{"formula": "tetragonal ordered GaSb₀.₅P₀.₅", "sg": "I4̄2d, no. 122", "case": "H at an interstitial site", "xc": "r2SCAN, against HSE06's band edges", "donor ionisation energy (EC − ED) [eV]": 0.86, "acceptor charge transition level referenced to the VBM [eV]": 0.74, "depth of the deepest CTL from the closest band edge [eV]": 0.74, "E_f(H_i⁺, EF = E_VBM) [eV]": 1.33}
{"formula": "orthorhombic Tl₂MgS₂", "sg": "Ibam, no. 72", "xc": "r2SCAN+rVV10", "D_calc [g/cm^3]": 6.18, "formation energy ΔEcp relative to the most competing phases [meV atom⁻¹]": 111, "cohesive energy [eV/atom]": 3.34}
{"formula": "rhombohedral Zr₂Fe₃Co", "sg": "R3̄m, no. 166", "xc": "r²SCAN", "mean energy for a set of vacant lattice sites [eV]": 2.40}
{"formula": "rhombohedral CdCN₂ (cadmium cyanamide)", "sg": "R3̄m, no. 166", "xc": "the study of doping limits (r2SCAN, against HSE06's band edges)", "p-type doping limit above the VBM [eV]": 0.53, "n-type doping limit below the conduction band minimum [eV]": 0.97}
{"formula": "tetragonal La₇In₃O₂", "sg": "I4/mmm, no. 139", "xc": "r²SCAN", "shear modulus [GPa]": 27, "E-modulus [GPa]": 70}
{"formula": "Hf2GaAl", "sg": "C2/m", "case": "(100) surface", "xc": "r²SCAN", "surface formation energy [J/m²]": 1.73}
{"formula": "orthorhombic Ni₂GaSi₃", "sg": "C222₁, no. 20", "case": "He at an interstitial site", "xc": "r²SCAN", "Δμ_tot of the cell upon incorporation of a single He atom [μB]": 0.00}
{"formula": "monoclinic CuGe₂P₃", "sg": "Cc, no. 9", "case": "H at an interstitial site", "xc": "r²SCAN", "lattice volume expansion due to a single hydrogen interstitial [Å³]": 12.1, "Δμ_tot of the cell upon incorporation of a single H atom [μB]": 0.00}
{"formula": "triclinic LiMg₇(IO₄)(SO₄)₇", "sg": "P1, no. 1", "xc": "r2SCAN0", "theoretical bandgap energy [eV]": 4.83}
{"formula": "tetragonal BaAu₂O₂", "sg": "I4₁/amd, no. 141", "xc": "PBEsol", "donor level depth EC − ED (hydrogenic model) [meV]": 14.6, "effective Bohr radius of a hydrogenic donor [angstrom]": 24.4, "effective static dielectric constant seen by a point charge": 20.5}
{"formula": "triclinic Sc₅Te₄Se₄", "sg": "P1̄, no. 2", "xc": "r2SCAN+rVV10", "γ (most stable face and termination) [J/m²]": 0.13, "Φ (lowest-energy face, lowest-energy termination) [eV]": 6.46}
{"formula": "rhombohedral Ca₂Sc₂O₅ (0001)", "sg": "R3̄m, no. 166", "xc": "r2SCAN+rVV10", "surface formation energy [J/m²]": 0.86}
{"formula": "orthorhombic Zr₂NbO₂N₃", "sg": "Cmcm, no. 63", "xc": "HSE06", "formation enthalpy [eV/atom]": -2.17}
{"formula": "monoclinic Mg₅Cd₇Sn₁₂As₂₄", "sg": "C2, no. 5", "xc": "r2SCANh", "theoretical bandgap energy [eV]": 0.88}
{"formula": "wurtzite-derived zinc silicon nitride", "xc": "DD-r2SCANH with spin-orbit coupling", "lowest direct band-to-band transition energy minus band gap in DD-r2SCANH [eV]": 0.34}
{"formula": "BaCuInS3", "sg": "Pna21", "xc": "r2SCAN+rVV10", "net spin moment [μB/atom]": 0.00}